First-principles data

zinc blende Si<sub>0.5</sub>Ge<sub>0.5</sub>, Si-site Ni (Ni<sub>Si</sub>), an ordered alloy, charge +1, spin 1/2, about C3v symmetry, nucleus: Ni with 4 Ge at 2.31 to 2.35 Å, part of the defect and with the most spin; r2SCAN on HSE06 geometries (remark: not checked against measurements; sensitive to the k-mesh; rough, as it's sensitive to the k-mesh); nuclear quadrupole coupling constant e²qQ/h of ⁶¹Ni -20.6 MHz
rutile titanium dioxide, Ti-site Ni (Ni<sub>Ti</sub>), charge +2, spin 1, about Cs symmetry, nucleus: Ni with 6 O at 1.85 to 1.87 Å, part of the defect, 1.86 Å from the atom with the most spin; PBEsol on HSE06 geometries (remark: not checked against measurements; a lower, rearranged state exists; the ground state is unsure; not a gapped ground state in this method; the sign means little, as η is near 1); nuclear quadrupole coupling constant e²qQ/h of ⁶¹Ni -13.2 MHz